With PBEsol, we obtain for Ti diffusion in bulk hcp Ru (remark: the same calculation in r2SCAN missed its lab check) a migration barrier of the pair of substitutional Ti and a vacancy on Ru sites of 2.35 eV.